According to r2SCAN meta-GGA, Ag3Mg4F12 in Im-3 has an electrons per atom (filled shells, Ag 4d) of 9.7.
According to r2SCAN meta-GGA, Ra2YbB6O12 in R-3 has an electrons per atom (filled shells, Yb 4f) of 13.9.
According to r2SCAN meta-GGA, BaSr3Ca3 in R-3 has an electrons per atom (filled shells, Ba 5p) of 6.0 and a band centre from the Fermi level (filled shells, Ba 5p) of -14.59 eV.
According to r2SCAN+rVV10, KMnThSe4 in P21/m has an electrons per atom (filled shells, K 3p) of 6.0, a band centre from the valence band top (filled shells, K 3p) of -13.54 eV, an electrons per atom (filled shells, Mn 3d) of 5.4, a band centre from the valence band top (filled shells, Mn 3d) of -2.84 eV, an electrons per atom (filled shells, Th 6d) of 2.3 and an electrons per atom (filled shells, Th 5f) of 0.6.
According to r2SCAN+U+rVV10, K2Hg2NiBr8 in C2/m has an electrons per atom (filled shells, Br 4p) of 5.6 and a band centre from the valence band top (filled shells, Br 4p) of -1.96 eV.